DFT results

When ordered Mg0.5Cd0.5Te (space group P3m1) is calculated with r²SCAN + spin-orbit coupling (remark: The undoped crystal's own electrons and holes change the coefficient by 10 μV/K or more up to 10¹⁸ per cm³ at 900 K, and the second set's often at heavier doping and lower temperature too. Those values hang on the gap, and on giving electrons and holes the same relaxation time. r2SCAN usually makes a gap too narrow. HSE06 gives these bands a gap of 1.52 eV), the n_i(600 K) is 3.8e+14 cm⁻³ and the n_i(900 K) is 4.7e+16 cm⁻³.
We ran r²SCAN + spin-orbit coupling on Rh2TeO6 (space group P4_2/mnm) (remark: The undoped crystal's own electrons and holes change the coefficient by 10 μV/K or more up to 10²⁰ per cm³ at 300 K, up to 10²¹ at 600 K and up to 10²¹ at 900 K, and the second set's often at heavier doping and lower temperature too. Those values, of which some even have their sign reversed, hang on the gap, and on giving electrons and holes the same relaxation time. r2SCAN usually makes a gap too narrow. HSE06 gives these bands a gap of 1.51 eV) and found that its n_i(300 K) is 2.5e+19 cm⁻³, its n_i(600 K) is 1.9e+20 cm⁻³ and its n_i(900 K) is 4.7e+20 cm⁻³.
When Ba5As2O2 (space group Ima2) is calculated with r²SCAN + spin-orbit coupling, the n_i(900 K) is 2.6e+16 cm⁻³.
We ran r²SCAN + spin-orbit coupling on Hg2SnSiP4 (space group I-4) (remark: The undoped crystal's own electrons and holes change the coefficient by 10 μV/K or more up to 10¹⁸ per cm³ at 900 K, and the second set's often at heavier doping and lower temperature too. Those values hang on the gap, and on giving electrons and holes the same relaxation time. r2SCAN usually makes a gap too narrow. HSE06 gives these bands a gap of 1.17 eV) and found that its n_i(600 K) is 7.1e+15 cm⁻³ and its n_i(900 K) is 2.1e+17 cm⁻³.
When HfFeIrAl (space group F-43m) is calculated with r²SCAN + spin-orbit coupling (remark: The undoped crystal's own electrons and holes change the coefficient by 10 μV/K or more up to 10¹⁹ per cm³ at 600 K and up to 10²⁰ at 900 K, and the second set's often at heavier doping and lower temperature too. Those values hang on the gap, and on giving electrons and holes the same relaxation time. HSE06 gives these bands a gap of 1.40 eV), the n_i(300 K) is 8.2e+15 cm⁻³, the n_i(600 K) is 2e+18 cm⁻³ and the n_i(900 K) is 1.8e+19 cm⁻³.
We ran r²SCAN + spin-orbit coupling on NaTa3N5 (space group Cmcm) (remark: The undoped crystal's own electrons and holes change the coefficient by 10 μV/K or more up to 10²¹ per cm³ at 300 K, up to 10²¹ at 600 K and up to 10²¹ at 900 K, and the second set's often at heavier doping and lower temperature too. Those values hang on the overlap, and on giving electrons and holes the same relaxation time. r2SCAN can close a real gap. HSE06 gives these bands no gap) and found that its n_i(300 K) is 2.6e+21 cm⁻³, its n_i(600 K) is 2.8e+21 cm⁻³ and its n_i(900 K) is 2.9e+21 cm⁻³.
When CaSn2Se3 (space group Immm) is calculated with HSE06 + spin-orbit coupling, the n_i(600 K) is 1.9e+16 cm⁻³ and the n_i(900 K) is 4.5e+17 cm⁻³.
We ran r²SCAN + spin-orbit coupling on BaSr2As4 (space group Fdd2) (remark: The undoped crystal's own electrons and holes change the coefficient by 10 μV/K or more up to 10¹⁸ per cm³ at 600 K and up to 10¹⁹ at 900 K, and the second set's often at heavier doping and lower temperature too. Those values, of which some even have their sign reversed, hang on the gap, and on giving electrons and holes the same relaxation time. r2SCAN usually makes a gap too narrow. HSE06 gives these bands a gap of 1.11 eV) and found that its n_i(600 K) is 7.3e+16 cm⁻³ and its n_i(900 K) is 2e+18 cm⁻³.
We ran HSE06 + spin-orbit coupling on Pd3V2S8 (space group P-3m1) and found that its n_i(900 K) is 8.5e+15 cm⁻³.
We ran r²SCAN + spin-orbit coupling on Sr3Ga2P4 (space group C2/c) and found that its n_i(900 K) is 1.6e+16 cm⁻³.
We ran HSE06 + spin-orbit coupling on CsLuCdTe3 (space group Cmcm) and found that its n_i(900 K) is 3.7e+14 cm⁻³.
When YMgGa (space group P-62m) is calculated with r²SCAN + spin-orbit coupling (remark: The undoped crystal's own electrons and holes change the coefficient by 10 μV/K or more up to 10²⁰ per cm³ at 300 K, up to 10²¹ at 600 K and up to 10²¹ at 900 K, and the second set's often at heavier doping and lower temperature too. Those values, of which some even have their sign reversed, hang on the overlap, and on giving electrons and holes the same relaxation time. r2SCAN can close a real gap. HSE06 gives these bands no gap), the n_i(300 K) is 2.2e+20 cm⁻³, the n_i(600 K) is 2.8e+20 cm⁻³ and the n_i(900 K) is 3.9e+20 cm⁻³.
When CuPt-type In0.5Ga0.5As is calculated with r²SCAN + spin-orbit coupling (remark: The undoped crystal's own electrons and holes change the coefficient by 10 μV/K or more up to 10¹⁸ per cm³ at 300 K, up to 10¹⁹ at 600 K and up to 10¹⁹ at 900 K, and the second set's often at heavier doping and lower temperature too. Those values, of which some even have their sign reversed, hang on the gap, and on giving electrons and holes the same relaxation time. r2SCAN usually makes a gap too narrow. HSE06 gives these bands a gap of 0.38 eV), the n_i(300 K) is 1.2e+17 cm⁻³, the n_i(600 K) is 1.1e+18 cm⁻³ and the n_i(900 K) is 3.7e+18 cm⁻³.
When CsAuSe3 (space group C2/c) is calculated with HSE06 + spin-orbit coupling, the n_i(900 K) is 2.2e+15 cm⁻³.
We ran HSE06 + spin-orbit coupling on Y3AlC3 (space group Pmma) and found that its n_i(300 K) is 3.2e+21 cm⁻³, its n_i(600 K) is 3.2e+21 cm⁻³ and its n_i(900 K) is 3.3e+21 cm⁻³.
We ran HSE06 + spin-orbit coupling on skutterudite CoAs3 (space group Im-3) and found that its n_i(600 K) is 2e+17 cm⁻³ and its n_i(900 K) is 2.5e+18 cm⁻³.
We ran r²SCAN + spin-orbit coupling on Li3TbBi2 (space group P-3m1) (remark: The undoped crystal's own electrons and holes change the coefficient by 10 μV/K or more up to 10²⁰ per cm³ at 300 K, up to 10²⁰ at 600 K and up to 10²⁰ at 900 K, and the second set's often at heavier doping and lower temperature too. Those values, of which some even have their sign reversed, hang on the overlap, and on giving electrons and holes the same relaxation time. r2SCAN can close a real gap. In the DFT code and without spin-orbit coupling, HSE06 gives these bands a gap of 0.02 eV) and found that its n_i(300 K) is 1.6e+20 cm⁻³, its n_i(600 K) is 1.8e+20 cm⁻³ and its n_i(900 K) is 2.3e+20 cm⁻³.
When BaPd2Se4 (space group P2_1/m) is calculated with r²SCAN + spin-orbit coupling (remark: The undoped crystal's own electrons and holes change the coefficient by 10 μV/K or more up to 10¹⁸ per cm³ at 600 K and up to 10¹⁹ at 900 K, and the second set's often at heavier doping and lower temperature too. Those values, of which some even have their sign reversed, hang on the gap, and on giving electrons and holes the same relaxation time. r2SCAN usually makes a gap too narrow. HSE06 gives these bands a gap of 1.09 eV), the n_i(600 K) is 2e+17 cm⁻³ and the n_i(900 K) is 3.4e+18 cm⁻³.
When B2 ScIr (space group Pm-3m) is calculated with r²SCAN + spin-orbit coupling (remark: The undoped crystal's own electrons and holes change the coefficient by 10 μV/K or more up to 10²⁰ per cm³ at 300 K, up to 10²¹ at 600 K and up to 10²¹ at 900 K, and the second set's often at heavier doping and lower temperature too. Those values, of which some even have their sign reversed, hang on the overlap, and on giving electrons and holes the same relaxation time. HSE06 gives these bands no gap), the n_i(300 K) is 5.8e+20 cm⁻³, the n_i(600 K) is 6.6e+20 cm⁻³ and the n_i(900 K) is 8.2e+20 cm⁻³.
When Cu3SbS4 (space group Pmn21) is calculated with r²SCAN + spin-orbit coupling (remark: The undoped crystal's own electrons and holes change the coefficient by 10 μV/K or more up to 10²⁰ per cm³ at 300 K, up to 10²⁰ at 600 K and up to 10²¹ at 900 K, and the second set's often at heavier doping and lower temperature too. Those values, of which some even have their sign reversed, hang on the gap, and on giving electrons and holes the same relaxation time. r2SCAN usually makes a gap too narrow. HSE06 gives these bands a gap of 0.49 eV), the n_i(300 K) is 1.2e+19 cm⁻³, the n_i(600 K) is 7.6e+19 cm⁻³ and the n_i(900 K) is 2e+20 cm⁻³.
When ordered Mg0.2Cd0.8O (space group I-4) is calculated with r²SCAN + spin-orbit coupling (remark: The undoped crystal's own electrons and holes change the coefficient by 10 μV/K or more up to 10¹⁸ per cm³ at 600 K and up to 10¹⁹ at 900 K, and the second set's often at heavier doping and lower temperature too. Those values, of which some even have their sign reversed, hang on the gap, and on giving electrons and holes the same relaxation time. r2SCAN usually makes a gap too narrow. HSE06 gives these bands a gap of 1.62 eV), the n_i(600 K) is 9.1e+16 cm⁻³ and the n_i(900 K) is 1.6e+18 cm⁻³.
We ran r²SCAN + spin-orbit coupling on Ca3InAs2N (space group Immm) (remark: The undoped crystal's own electrons and holes change the coefficient by 10 μV/K or more up to 10¹⁹ per cm³ at 300 K, up to 10²⁰ at 600 K and up to 10²⁰ at 900 K, and the second set's often at heavier doping and lower temperature too. Those values, of which some even have their sign reversed, hang on the gap, and on giving electrons and holes the same relaxation time. r2SCAN usually makes a gap too narrow. HSE06 gives these bands a gap of 0.02 eV) and found that its n_i(300 K) is 3e+18 cm⁻³, its n_i(600 K) is 1.3e+19 cm⁻³ and its n_i(900 K) is 3.4e+19 cm⁻³.
We ran r²SCAN + spin-orbit coupling on half-Heusler HoPdBi (remark: The undoped crystal's own electrons and holes change the coefficient by 10 μV/K or more up to 10¹⁹ per cm³ at 300 K, up to 10²⁰ at 600 K and up to 10²⁰ at 900 K, and the second set's often at heavier doping and lower temperature too. Those values, of which some even have their sign reversed, hang on the gap, and on giving electrons and holes the same relaxation time. In the DFT code and without spin-orbit coupling, HSE06 gives these bands a gap of 0.15 eV) and found that its n_i(300 K) is 5.3e+18 cm⁻³, its n_i(600 K) is 2.6e+19 cm⁻³ and its n_i(900 K) is 5.9e+19 cm⁻³.
We ran HSE06 + spin-orbit coupling on Ba2BiAlO6 (space group Fm-3m) and found that its n_i(900 K) is 5.2e+16 cm⁻³.